Computed values

Within HSE06, AlNiCo2 [P4/mmm] (remark: doubtful: the cell and its end members may not have kept one structure) is found to have an enthalpy of mixing ΔH_mix from the Pm-3m end members Ni3Al and Co3Al of 41.26 meV per atom.
Within PBEsol, Al2NiCo5 [I4/mmm] (remark: doubtful: the cell and its end members may not have kept one structure) is found to have an enthalpy of mixing ΔH_mix from the Pm-3m end members Ni3Al and Co3Al of 3.069 meV per atom.